We ran DFT-HSE06 on trigonal beryllium mercury zinc telluride (Be2HgZnTe4) in P3m1, no. 156 and found that its atomic volume is 27.0 Å^3/atom. We ran SevenNet-0 (machine-learned potential) on monoclinic Sr3PdCu intermetallic in P21/m, no. 11 and found that its atomic volume is 34.2 Å^3/atom. We ran PET-MAD-S 1.6+D3(BJ) (machine-learned potential) on tetragonal copper silver gallium selenide (CuAgGa2Se4) in I-4, no. 82 and found that its atomic volume is 22.9 Å^3/atom. We ran DFT-r2SCAN on tetragonal VMo4Ir5 intermetallic in P4/mmm, no. 123 and found that its atomic volume is 14.5 Å^3/atom. When BaMgGaSn2 in I-4m2 is calculated with PET-OMAD-S (machine-learned potential), the atomic volume is 27.8 Å^3/atom. When tetragonal MgIrSn intermetallic in P4/nmm, no. 129 is calculated with DFT-HSE06, the atomic volume is 19.4 Å^3/atom. We ran rev-vdW-DF2 on monoclinic Sn2GeSSe5 in Cm, no. 8 and found that its atomic volume is 24.8 Å^3/atom. We ran DFT-r2SCAN on rhombohedral Mg2HfGeO6 in R3, no. 146 and found that its atomic volume is 10.5 Å^3/atom. We ran DFT-r2SCAN on tetragonal lanthanum copper nickel germanide (LaCuNiGe2) in I-4m2, no. 119 and found that its atomic volume is 17.6 Å^3/atom. We ran SevenNet-0 (machine-learned potential) on rhombohedral LuY2Fe3Co6 intermetallic in R-3m, no. 166 and found that its atomic volume is 14.6 Å^3/atom. When orthorhombic MgZn2S2Se in Imm2, no. 44 is calculated with DFT-PBEsol, the atomic volume is 21.3 Å^3/atom. We ran DFT-PBEsol on monoclinic BaH4O2Br2 in C2/c, no. 15 and found that its atomic volume is 15.3 Å^3/atom.